{"compound": "RuAl(110) (clean surface)", "system": "Pt atom (in C8H12Pt; bonded to 3 C, and to Al and 2 Ru of the surface) of reacted Pt(MeCp)Me3 (split into C8H12Pt (on Al and Ru), CH3 (on Al and Ru) and H (on Ru)), adsorption density 1.00 nm⁻²", "method": "r²SCAN+rVV10", "remark": "other products may be lower", "smallest bonded Pt–C distance [angstrom]": 1.98, "largest bond length d(Pt–C) [angstrom]": 2.13, "bond length between adsorbate Pt and surface Al [angstrom]": 2.51, "shortest Pt–Ru bond length to the surface [angstrom]": 2.68, "d_max(Pt–Ru) to the surface [angstrom]": 2.74, "vertical position with respect to the top non-H surface atom prior to adsorption [angstrom]": 2.2}
{"compound": "gaseous (1,5-cyclooctadiene)dimethylplatinum (PtMe2(cod))", "system": "Pt atom (bonded to 6 C), isolated molecule", "method": "r²SCAN+rVV10", "smallest bonded Pt–C distance [angstrom]": 2.06, "largest bond length d(Pt–C) [angstrom]": 2.23}